Simulation summary

* C on O's site with added H near the interface of amorphous HfO2 on amorphous In3GaZn2O8, 2.5 Å into the amorphous In3GaZn2O8 from interface 1: TASK (remark: one site in one model; one charge is only metastable; the glass itself may hold the carrier; the passivant doesn't stay bonded at the defect; includes a wider rearrangement of the stack; its depth differs with its charge; the same calculation in HSE06 missed its lab check) (+5/+4) charge transition level above the a-In<sub>3</sub>GaZn<sub>2</sub>O<sub>8</sub> VBM 2.23 eV, (+3/+2) charge transition level above the a-In<sub>3</sub>GaZn<sub>2</sub>O<sub>8</sub> VBM 2.43 eV